First-principles data

Q: What does HSEsol give for La₄FeSb₂Se₁₀ in Pbcm?
A: The spin magnetic moment of Fe is 3.37 μB.

Task: estimate the PBE+D3 result for orthorhombic BeSiN2 in Pna21.
Answer: C33 524 GPa, C44 158 GPa and C66 185 GPa